Computed values

crystal, symmetry, case, method, remark, result
Fe2P2O7, C2/m, "(010) surface, 12.0 Å film", HLE16, -, largest spin moment on one atom 3.696 μB
HfTa₂Nb₂C₅, C2/m, -, r2SCAN+SOC, doubtful: it includes the strain energy of another functional's geometry, formation energy -0.81 eV/atom